crystal & symmetry & system & functional & surface energy per unit area [J/m2] & measured \\
\hline
hexagonal close-packed Zr & - & (11-21) slab & DFT (r2SCAN) & 1.8 & Zr (α (hcp), P63/mmc): mean surface energy 1.9 J/m² \\
NiGaGe & F-43m & (1 1 0) slab, NM calculation & DFT (r2SCAN) & 1.2 & - \\